First-principles data

| crystal | space group | functional | result |
|---|---|---|---|
| Zr5Si3S | #193 | r2SCAN meta-GGA | formation energy from the elements -1.1 eV atom⁻¹ |
| Nb5ZrC5 | #12 | r2SCAN meta-GGA | average volume per atom 12 Å³/atom |
| IrInMg2O6 | #146 | r2SCAN shifted to the HSE06 gap | calculated excess of the optical onset over the energy gap 0.02 eV; lowest photon energy with direct absorption coefficient α_dir ≥ 10 μm⁻¹ 1.58 eV; direct contribution to the absorption coefficient at 589 nm 26 per μm; ideal solar cell efficiency η (thickness L = 0.5 μm, direct absorption) 29.6 % |
| Cu2CeCl6 | #146 | r2SCAN+rVV10 | in-plane (ab) hole effective mass 12 m_0 |
| BaCa(CO3)2 | P321 | r2SCAN meta-GGA | stiffness matrix element C11 127 GPa; stiffness matrix element C12 62.1 GPa; stiffness matrix element C13 39.3 GPa; stiffness matrix element C33 82.0 GPa; stiffness matrix element C44 23.6 GPa; stiffness matrix element C14 -3.3 GPa |
| VTi5C5 | #12 | r2SCAN meta-GGA | avg. Bader charge (Ti) 1.54 e; avg. Bader charge (V) 1.63 e; avg. Bader charge (C) -1.87 e |
| VNpRbO6 | #5 | r2SCAN meta-GGA | formation energy from the elements -2.7 eV atom⁻¹ |
| CaKRb3Cl6 | #167 | r2SCAN+rVV10 | average volume per atom 31 Å³/atom |